DFT results

When CdAl2SnO6 (R3) is calculated with r2SCANh, the theoretical max. energy gap near EF is 3.783 eV and the theoretical ε(lowest unoccupied) − ε(highest occupied) is 3.783 eV. When a neutral Sn-on-S antisite (Sn_S) (next to 3 In and 1 Sn) in In₄SnMnS₈ (R3m, #160) (28-atom simulation cell) is calculated with GGA-PBEsol (remark: not the ground state), the near-Fermi-level density of states (DOS, window half-width ≈ 0.4 eV) is 0.285 states/eV per atom, the spin polarization around the Fermi energy is -10.47 %, the net spin magnetization integrated over the cell is 6.147 Bohr magnetons and the max. atomic spin moment ms is 3.792 Bohr magnetons. We ran r2SCAN meta-GGA on Cd substituting for Ga (site 1 of 2) in MgScGa6 (P4/mmm) (1 in 24) and found that its a-axis length is 5.865 Å, its lattice constant c is 4.059 Å, its mean distance between the dopant and its 12 nearest neighbours is 2.949 Å and its atomic volume change ΔΩ/Ω0 is 1.038 %. We ran HSE06 hybrid DFT on B₄As₃P (P6₃mc, #186) and found that its formation energy is -0.20 eV/atom.